Simulation summary

At the HISS level, N on O's site near the interface of amorphous Al2O3 on amorphous In3GaZn2O8 (6.9 Å into the amorphous In3GaZn2O8 from interface 1, at a site bonded to 1 Ga + 1 In + 2 Zn) (remark: one site in one model; the glass itself may hold the carrier; includes a wider rearrangement of the stack; not converged with the cell's size; the same calculation in HSE06 missed its lab check) shows a transition level above valence band of amorphous In3GaZn2O8 (+3/-1) of 2.27 eV.

At the HSE06 level, near-interface Mg_In in an a-HfO2/a-In3GaZn2O8 stack (layer: amorphous In3GaZn2O8, distance from interface 2: 1.1 Å, bonded atoms: 6 O) (remark: one site in one model; a metastable level; the glass itself may hold the carrier; involves a charge at which the stack's own anions bond to each other; not converged with the cell's size; this method missed its lab check) shows a transition level above valence band of amorphous In3GaZn2O8 (+1/0) of 1.76 eV, a transition level below conduction band of amorphous In3GaZn2O8 (+1/0) of 0.50 eV, a transition level above valence band of amorphous HfO2 (+1/0) of 1.76 eV and a transition level below conduction band of amorphous HfO2 (+1/0) of 3.79 eV.